DFT results

## low-cristobalite SiO2(101) (single-silanol coverage: 4.9 nm⁻²), band of the rock of CH3 bonded to Si (the highest in wavenumber of 3 such; 3 modes per cell) at the reacting site before the step O-SiMe3* + ZrCl4 → O-ZrCl3* + SiMe3Cl (earlier: SiMe3(NMe2) binds at O-H and loses NMe2 as HNMe2), 1.6 nm² per periodic cell
r²SCAN+rVV10 results
remark: such values missed their lab check in r2SCAN+rVV10
harmonic wave number of the lowest-energy mode in the band: 852 cm⁻¹
position of the band's highest-lying mode in the harmonic approximation: 875 cm⁻¹
harmonic infrared absorption frequency for surface-normal polarisation: 875 cm⁻¹
ν̃_harm for in-plane polarised light: 855 cm⁻¹